a free-standing (110) film of 14 cation layers cut from zinc blende (F-43m) ZnO, indexed on a 4.5 × 4.5 × 4.5 Å cell, bare by r2SCAN+rVV10 (remark: not checked against measurements) => bond length averaged over cation layer 1 as counted from each of the two surfaces 1.876 Å, bond length averaged over cation layer 2 as counted from each of the two surfaces 1.968 Å, bond length averaged over cation layer 3 as counted from each of the two surfaces 1.972 Å, bond length averaged over cation layer 4 as counted from each of the two surfaces 1.969 Å, bond length averaged over cation layer 5 as counted from each of the two surfaces 1.968 Å, bond length averaged over cation layer 6 as counted from each of the two surfaces 1.969 Å
yttrium-doped TiO2 anatase with interstitial lithium (1 Y in place of Ti and 1 Li_int in 8 formula units), minimum-energy configuration among those examined, at zero applied stress by DFT (LDA) (remark: the same calculation in r2SCAN+rVV10 missed its lab check; these methods wrongly put other TiO2 phases below rutile) => total energy with respect to the rutile phase -60.8 meV per formula unit
gas-phase reaction Zn(NH2)2 → Zn(NH2) + NH2 by PBE0-D3(BJ) => interatomic distance from zinc to the nitrogen atom of the leaving ligand in the reactant 1.799 Å, total WMBO to the leaving ligand 0.57, inverse compliance constant of the breaking bond 307 N/m, Bader fragment charge of the leaving ligand before dissociation -0.53 e, D_e (frozen fragment geometries) 363 kJ/mol
addition channel of the gas-phase MoO2F2 + HCHO reaction leading to Mo(HCOO)(OH)F2 by ωB97X-D3(BJ) => transition-state entropy at 298 K and 1 bar (relative to the separated reactants, triplet path, step 2 of 2) -140.9 J/(mol K), zero-point contribution to the transition-state enthalpy (relative to the separated reactants, triplet path, step 2 of 2) -7.6 kJ/mol
TiO2/SnO2 superlattice (rutile phase, (100) stacking), P2/m, 3:1 cation planes per period, zero-stress geometry, ideal rutile frame, monodomain, fixed strain, 0 K by DFT (LDA) (remark: the same calculation in r2SCAN+rVV10 missed its lab check; functionals disagree on whether it's polar; undoped rutile TiO2 comes out much too soft) => smallest principal value of the zero-frequency dielectric tensor 40.0, middle eigenvalue of ε_static 64.8, largest principal zero-frequency dielectric constant 1980
the gas-phase reaction Zn(iPr-amd)(C2H5) → Zn(C2H5) + iPr-amd, iPr-amd: N,N'-diisopropylacetamidinate by optB88-vdW//PBE0-D3(BJ) (remark: not checked against measurements) => heat of reaction, ΔH, at 298 K 321.2 kJ/mol
OSG network (SiCOH) of composition Si22C22O33H66 with as many CH3 groups as silicon atoms, reaction Si-CH3 + H2 → Si-H + CH4 of one molecule with one Si-CH3 bond, bond with min. E_TS among those tested by r2SCAN on r2SCAN+rVV10 geometries (remark: barely checked against measurements; the glass is a bond-switching model; probably about 0.2 eV too low, to judge by coupled cluster on molecules) => activation energy E_a from the lowest-energy pre-reaction state at the bond 2.85 eV
CoSi2 (space group Fm-3m), C1 (fluorite) structure, balanced biaxial tensile strain in (100), out-of-plane lattice spacing relaxed by DFT-r2SCAN => minimum phonon frequency over q-points commensurate with a small supercell at a biaxial strain of 12% (excluding acoustic modes at Γ, imaginary given as negative) 1.93 THz
zinc-blende AlAs (space group F-43m), arsenic vacancy, most favourable atomic arrangement for each defect charge by DFT-HSE06 (remark: not checked against measurements) => CTL (+3/+1) referenced to the valence band edge, cell volume changed hydrostatically by -1.5% 0.224 eV, CTL (+3/+1) referenced to the valence band edge, cell volume changed hydrostatically by +1.5% 0.445 eV, ε(+3/+1) − E_VBM at -2% (001) biaxial strain, lowest-energy orientation 0.111 eV, ε(+3/+1) − E_VBM at +2% (001) biaxial strain, lowest-energy orientation 0.368 eV, Fermi level above E_V at which the stable charge state changes between +3 and +1, for the lowest-energy defect orientation at +1% strain under uniaxial stress along [110] 0.343 eV
α-cristobalite SiO2(101) with 4.9 single silanols per nm², etch step (*O)3Si(OH) + HCOOH(g) → (*O)2Si(OCHO)(OH) + *OH (HCOOH breaking the Si-O back bond), 1.63 nm² cell by r2SCAN+rVV10 (remark: so low a frequency is only rough) => lower bound on the imaginary frequency of the transition state 69 cm⁻¹
otherwise H-covered Si(110), reaction Si2H6(g) → Si2H5* + H* (dissociative adsorption) at two bonded surface atoms (bare Ge and bare Ge), 1.25 nm² cell by transition-state theory on HSE06-D3(BJ)//r2SCAN+rVV10 (remark: r2SCAN+rVV10 missed its lab check on barriers) => common logarithm of the barrier-crossing frequency per free site, in s⁻¹, from the gas at 1 Torr and 400 °C 0.7, common logarithm of the barrier-crossing frequency per free site, in s⁻¹, from the gas at 1 Torr and 600 °C 1.0, common logarithm of the barrier-crossing frequency per free site, in s⁻¹, from the gas at 1 Torr and 800 °C 1.3, common logarithm of the barrier-crossing frequency per free site, in s⁻¹, from the gas at 1 Torr and 1000 °C 1.4, log10 of the rate constant in s⁻¹ from the adsorbed state at 400 °C 7.2, log10 of the rate constant in s⁻¹ from the adsorbed state at 600 °C 8.2
reaction Ru(cyclo[CH2CHCHCHCHCH])* → Ru* + cyclo[CH2CHCHCHCHCH]* on Ru/Si-terminated CsCl-type RuSi(110) by rev-vdW-DF2 (remark: a much lower path may exist; DFT didn't follow the whole path) => Ru-C bond length in the transition state (breaking bond) 2.33 Å, magnitude of the imaginary frequency at the transition state in the rigid-slab approximation 36 cm⁻¹, net QTAIM charge on the adsorbate in the transition state -1.09 e, ΔE_ZPE‡ for the forward reaction -0.07 eV
amorphous In-Ga-Zn-O (In:Ga:Zn = 4:2:3), In atom (neighbours O at 2.05, 2.15, 2.15, 2.18 and 2.25 Å; nearest metal Zn at 3.00 Å; 5.08 Å from the defect) at an O vacancy (charge +1; the missing O was bonded to 1 In, 1 Ga and 2 Zn; nearest metals Ga at 1.9 Å, Zn at 2.2 Å, Zn at 2.2 Å, In at 2.9 Å and Ga at 3.2 Å) by DFT-r2SCAN (remark: not checked against measurements; a learned potential made the glass; this method's Ga and In couplings were 30 to 70% too small in two measured radicals; the isotropic part lacks core polarization; this form is never the stable one in HSE06) => isotropic part of the ¹¹⁵In hyperfine tensor 60.2 MHz, ¹¹⁵In hyperfine coupling tensor principal component (smallest in magnitude) 58.8 MHz, intermediate-magnitude principal value of the ¹¹⁵In hyperfine tensor 59.1 MHz, ¹¹⁵In HFCC (largest-magnitude principal component) 62.7 MHz
monoclinic HfO2, molybdenum at an interstitial site, lowest-energy structure on the migration pathway by DFT-HSE06 (remark: a rival form or path lies close; the supercell may bias an open shell's anisotropy; not checked against measurements) => lowest principal elastic dipole moment at charge +2 and E_F = E_v (positive sign: defect expands the lattice) -3.5 eV, intermediate principal double-force moment of the defect (elastic dipole, positive = expansive), charge +2, Fermi level at the top of the valence band 15.2 eV, largest principal value of the elastic dipole tensor in charge state +2 with the Fermi level at the VBM (positive for lattice expansion) 22.7 eV
monoclinic (P21/c) HfO2 with Al on 3.12% of the cation sites and V on 3.12% of the cation sites, stress-free, one quasi-random Hf30AlVO64 cell by DFT-r2SCAN (remark: not checked against measurements) => mean electronic dielectric constant 4.63
Al2O3 (space group R-3c), α-Al2O3 structure type, tensile axis ∥ [10-10], other σ_ij = 0 by RPBE (remark: the same calculation in r2SCAN missed its lab check) => tensile σ_ideal (first true-stress peak) 22.4 GPa